Formula	Space group	Case	Theory	Remark	Result
LiGaSe2	Ama2	-	revPBE	-	orientationally averaged effective hole mass (harmonic average) 0.652 m0
rhombohedral Lu4RuAuAg2	#166	-	PET-OMAD-S (machine-learned potential)	-	frequency of the lowest Γ-point optical mode (negative values denote imaginary frequencies) 52.44 cm-1
cubic Rb2SeBr6	#225	-	DFT-PBEsol	-	isotropic Poisson ratio (VRH) 0.277; polycrystalline longitudinal elastic wave velocity v_l 2.350 km s⁻¹; isotropic aggregate V_S 1.306 km s⁻¹; Debye characteristic temperature from elastic data 136.6 K
hexagonal ordered W0.5Mo0.5Ru3	#187	-	PET-OMAD-S (machine-learned potential)	-	E_form -0.08 eV atom⁻¹
monoclinic Mg5ZnO6	#10	-	RPBE	-	theoretical direct band gap 3.748 eV
MnFe2Pt3	P2/m	-	DFT (LDA)	-	density of electronic states g(E) within roughly 0.2 eV on either side of the Fermi level 0.829 states/eV per atom; near-E_F spin polarization -12.99 %; largest on-site spin moment 3.355 μ_B
tetragonal AgCuSc2S4	#82	-	DFT-PBEsol	-	volume 21.6 Å^3/atom
rhombohedral InGaAl2P4	#160	-	DFT-HSE06	-	theoretical direct band gap 2.224 eV
trigonal ordered HgS0.5Se0.5	#156	+1% uniaxial strain along [0001]	DFT-PBEsol	-	total energy per atom referenced to zero strain 0.495 meV/atom; uniaxial stress σ (positive in tension) 0.634 GPa
rhombohedral ZnGeTi2O6	#146	-	DFT-PBEsol	-	m_e* 1.71 m0
monoclinic In4PAsSb2	#8	-	MACE-MPA-0 (machine-learned potential)	-	bulk modulus K 46 GPa
CdZn3O4	P3m1	-0.75% biaxial strain in the (0001) plane	DFT-PBEsol	-	total energy per atom referenced to zero strain 0.996 meV/atom; average in-plane stress (tensile positive) -1.297 GPa
CuPt-ordered InAs0.5Sb0.5	-	-	DFT-r2SCAN	doubtful	density of electronic states g(E) within roughly 0.2 eV on either side of the Fermi level 0.016 states/eV per atom
cubic ordered Ga0.5Al0.5	#221	-	LAK	doubtful	mean Fermi velocity ⟨v_F⟩ 15.68 10⁵ m/s
orthorhombic BaTiO3	-	+3% biaxial strain in the (001) plane, other dimensions held	MACE-MPA-0 (machine-learned potential)	-	total energy per atom referenced to zero strain 21.98 meV/atom; average in-plane stress (tensile positive) 7.938 GPa
tetragonal PtCu	#123	at 12 GPa	PET-OMat-S (machine-learned potential)	-	volume 13.1 Å^3/atom